Calculated properties

Within DFT-r2SCAN, CaAlNbO5 (Cc) is found to have a volume of 13 Å³/atom.

Within DFT-r2SCAN, Bi2 Te1 (P-3m1, no. 164) is found to have a transmittance of daylight through a film 10 nm thick of 8 %, a plasmonic quality −ε1/ε2 at 532 nm of 0.12, a reflectance at 532 nm of 68 % and a contrast of the reflectance between polarisations at 532 nm of 3 points.

As3 Ge2 P1 (Cm, no. 8) (temperature: 900, bands: hse06, carriers: holes, doping: 19) was studied in perturbation theory (r²SCAN), where its electronic permittivity, as AMSET was given it equals 12.3.

Ir2 Mg1 S2 Se2 (Imma, no. 74) (temperature: 300) was studied in Boltzmann equation in PET-MAD, on a structure that the potential relaxed and DFT didn't, where its share of the lattice thermal conductivity that is tunnelling between modes at 300 K by the Boltzmann equation in a learned potential equals 0.61 %, its share of the heat-carrying phonons' scattering that is by four-phonon collisions at 300 K by the Boltzmann equation in a learned potential equals 3.0 %, its free path beyond which half of the heat is carried at 300 K by the Boltzmann equation in a learned potential equals 202.7 nm, its lattice thermal conductivity along a at 300 K by the Boltzmann equation in a learned potential equals 18.52 W/(m K), its lattice thermal conductivity along b at 300 K by the Boltzmann equation in a learned potential equals 16.39 W/(m K) and its lattice thermal conductivity along c at 300 K by the Boltzmann equation in a learned potential equals 16.28 W/(m K).

Nb1 W3 (Fm-3m, no. 225) was studied in DFT-r2SCAN, where its formation energy equals -0.1 eV/atom.

Within DFT-r2SCAN, Gd1 Ni2 Ru1 Sb3 Zr2 (P3m1, no. 156) is found to have a largest atomic moment of 7.03 μB, a magnetisation of 0.00 T and a lead of parallel spins over the best other order of -1 meV per magnetic atom.

Within DFT-r2SCAN, the (10-2) surface plane of Bi1 Na2 Nb1 O6 (P2<sub>1</sub>/c, no. 14) is found to have a surface energy of 0.9 J/m2.

Ba2 Ir1 O6 Pt1 (P-3m1, no. 164) was studied in DFT-PBEsol, where its volume equals 15 Å³/atom.

Within DFT-r2SCAN, the (401) surface plane of Al1 Mg1 P3 Si1 (C222, no. 21) (remark: may be polar) is found to have a surface energy of 1.0 J/m2.

The (10-11) surface plane of Au2 Sn1 Th1 (P6<sub>3</sub>/mmc, no. 194) was studied in DFT-r2SCAN, where its surface energy equals 1.2 J/m2.

Within DFT-r2SCAN, SrCuBS4 (P42/mnm) is found to have a shear modulus of 14 GPa and a Young's modulus of 37 GPa.

Within DFT-r2SCAN, N7 Sr4 Ti4 (P-42m, no. 111) is found to have a bulk modulus of 114 GPa.

Within isotropic Eliashberg theory in r²SCAN, N4 Ti3 Zr1 (Cmmm, no. 65) (spin-orbit: if heavy) is found to have a superconducting temperature by isotropic Eliashberg theory of 13.1 K.

P2 S1 Te2 (R-3m, no. 166) was studied in HSE06+D3, where its net magnetic moment equals 0.0 μB/atom.

Within r²SCAN+D4, I17 Li13 (Fmm2, no. 42) is found to have a formation energy of -1.2 eV/atom.

The (10-12) surface plane of Br6 In1 Nb1 (P312, no. 149) was studied in r²SCAN+rVV10 (remark: may be polar), where its surface energy equals 0.1 J/m2.